Simulation summary

Formula  Space group  Case  Method  Remark  Result  observed
B1 NaBr  -  Te_Br center, 1/16 substitution  PBE  -  lattice constant a 6.072 Å; mean distance from the doped site to its 6 nearest neighbours 3.146 Å; change in volume per atom 2.016 %  -
Al6NbTi  Cmmm  Sn_Al center (site 2 of 3), 4.17% Sn-doped  PBE  -  lattice constant a 5.470 Å; lattice constant b 8.668 Å; lattice constant c 5.465 Å; mean distance from the doped site to its 12 nearest neighbours 2.904 Å; change in volume per atom 1.286 %  -
L10 FeNi  P4/mmm  -  PBEsol  -  lattice constant a 2.466 Å; lattice constant c 3.534 Å; density 8.849 g/cm³; mean distance to the nearest neighbour 2.466 Å; shortest distance between two atoms 2.466 Å  a = 2.533, c = 3.582 Å (tetrataenite, tetraauricupride type, primitive tetragonal cell, Z=1); FeNi (tetrataenite, P4/mmm): density = 8.275 g/cm³ (calculated from cell)
ordered GeS0.25Se0.5Te0.25  Pm  -  rev-vdW-DF2  -  lattice constant a 4.450 Å; lattice constant b 3.919 Å; lattice constant c 11.07 Å; β of the conventional cell 90.64 °  -
ordered W0.25Mo0.75N  P-6m2  O_N center (next to 3 Mo and 3 W), 1/16 substitution  PBEsol  -  lattice constant a 2.834 Å; lattice constant c 11.39 Å; mean distance from the doped site to its 6 nearest neighbours 2.231 Å; change in volume per atom 0.488 %  -
B2 ScRu  Pm-3m  Hf substituting for Sc, 1 in 16  PBEsol  -  lattice constant a 3.171 Å; mean distance from the doped site to its 8 nearest neighbours 2.725 Å; change in volume per atom 0.206 %  -
ordered Sn0.5Ge0.5Se0.5Te0.5  R3m  -  PBEsol  -  lattice constant a 4.175 Å; lattice constant c 20.84 Å  -
Mg2La  I41/amd  -  PBE  -  lattice constant a 6.218 Å; lattice constant c 8.767 Å; density 3.675 g/cm³; mean distance to the nearest neighbour 3.282 Å; mean distance from La to its 16 nearest neighbours 3.682 Å  Mg2La (Fd-3m): density = 3.677 g/cm³
Ge3SSeTe  P3m1  -  PBEsol  -  lattice constant a 3.952 Å; lattice constant c 9.862 Å  -
ordered W0.25Mo0.75  P4/mmm  Nb_W center, 12.5% Nb doping, +1.5% biaxial strain in the (001) plane  PBEsol  -  lattice constant a 3.181 Å; lattice constant c 6.226 Å; mean distance from the doped site to its 8 nearest neighbours 2.753 Å; change in volume per atom 0.149 %  -
FeB-type TiSi  -  Zr_Ti center, 1/16 substitution  PBE  -  lattice constant a 6.574 Å; lattice constant b 3.654 Å; lattice constant c 5.032 Å; mean distance from the doped site to its 7 nearest neighbours 2.694 Å; change in volume per atom 1.337 %  -
In3ScO6  R3  La_In center (site 1 of 3), 1/9 substitution  PBE  -  lattice constant a 5.577 Å; lattice constant c 14.80 Å; mean distance from the doped site to its 6 nearest neighbours 2.425 Å; change in volume per atom 2.577 %  -
ordered KI0.75Cl0.25  Pm-3m  -  PBE  -  lattice constant a 7.010 Å  -
Cd3Se2Te  P-3m1  -  r2SCAN  -  lattice constant a 4.108 Å; lattice constant c 10.15 Å  -
Au3RbSe2  P-3m1  Sb_Se center, 16.7% Sb-doped  PBEsol  doubtful  lattice constant a 5.938 Å; lattice constant c 5.512 Å; change in volume per atom -0.328 %  -
InS  -  free-standing 2D crystal  PBEsol  -  lattice constant a 3.843 Å; height between the outermost atoms 5.157 Å  -
α-PbO2-type SnO2  Pbcn  F_O center, 3.12% F-doped  r2SCAN  -  lattice constant a 4.754 Å; lattice constant b 5.771 Å; lattice constant c 5.268 Å; mean distance from the doped site to its 3 nearest neighbours 2.228 Å; change in volume per atom 1.534 %  -
2H-WSe2  P63/mmc  Bi substituting for W, 1 in 8  PBE+D3(BJ)  -  lattice constant a 3.379 Å; lattice constant c 12.64 Å; mean distance from the doped site to its 6 nearest neighbours 2.754 Å; change in volume per atom 5.109 %  -
GaSe  -  free-standing 2D crystal  PBE  -  lattice constant a 3.824 Å; height between the outermost atoms 4.831 Å  -
ZrN  P6_3/mmc  -  r2SCAN  -  lattice constant a 3.187 Å; lattice constant c 5.489 Å  -
LuAlO3  R3c  -  r2SCAN  -  lattice constant a 5.222 Å; lattice constant c 12.68 Å; density 8.316 g/cm³; mean distance to the nearest neighbour 1.938 Å; mean distance from Lu to its 6 nearest neighbours 2.313 Å  LuAlO3 (Pnma): density = 8.4 g/cm³ (298 K, Ce-activated)
SiC  Cm  -  PBEsol  -  lattice constant a 10.81 Å; lattice constant b 2.903 Å; lattice constant c 5.597 Å; density 3.086 g/cm³; mean distance to the nearest neighbour 1.722 Å; β of the conventional cell 100.7 °  SiC (6H, P63mc): density = 3.218 g/cm³ (300 K, X-ray powder diffraction)
ordered Sn0.5Ge0.5  P-6m2  -  LDA  -  lattice constant a 4.259 Å; lattice constant c 7.031 Å; density 5.752 g/cm³; mean distance to the nearest neighbour 2.536 Å; shortest distance between two atoms other than H 2.457 Å  -
ordered Si0.5Sn0.5  P1  Al_Si center (site 4 of 4), 1/16 substitution  r2SCAN  -  lattice constant a 4.197 Å; lattice constant b 7.369 Å; lattice constant c 7.412 Å; mean distance from the doped site to its 4 nearest neighbours 2.622 Å; change in volume per atom 0.261 %  -
Au3AgIn  P3m1  -  PBE  -  lattice constant a 4.599 Å; lattice constant c 5.738 Å; density 12.85 g/cm³; mean distance to the nearest neighbour 2.784 Å; shortest distance between two atoms 2.765 Å  -
SnMnBa2O6  P-3m1  -  PBE  -  lattice constant a 5.885 Å; lattice constant c 5.267 Å; density 5.721 g/cm³; mean distance to the nearest neighbour 2.140 Å; mean distance from Ba to its 9 nearest neighbours 2.918 Å  -
delta-MoN  P6_3mc  In_Mo center (site 2 of 2), 1/16 substitution  PBEsol  -  lattice constant a 5.709 Å; lattice constant c 5.669 Å; mean distance from the doped site to its 6 nearest neighbours 2.275 Å; change in volume per atom 1.673 %  -
ordered W0.5Mo0.5Pt  Pmm2  Au_Pt center (site 1 of 2), 6.25% Au-doped  PBEsol  -  lattice constant a 2.729 Å; lattice constant b 4.469 Å; lattice constant c 4.924 Å; mean distance from the doped site to its 12 nearest neighbours 2.791 Å; change in volume per atom 0.383 %  -
Hf2TiC3  Immm  -  PBEsol  -  lattice constant a 3.192 Å; lattice constant b 4.521 Å; lattice constant c 9.562 Å  -
SiGe  P3m1  -  PBEsol  -  lattice constant a 3.933 Å; lattice constant c 19.21 Å  -
ZnSiN2  P3m1  In_Zn center, 1/9 substitution  PBE  -  lattice constant a 3.104 Å; lattice constant c 5.306 Å; mean distance from the doped site to its 4 nearest neighbours 2.106 Å; change in volume per atom 2.724 %  -
HfSi5N8  Pm  -  PBE  -  lattice constant a 7.832 Å; lattice constant b 3.005 Å; lattice constant c 7.873 Å  -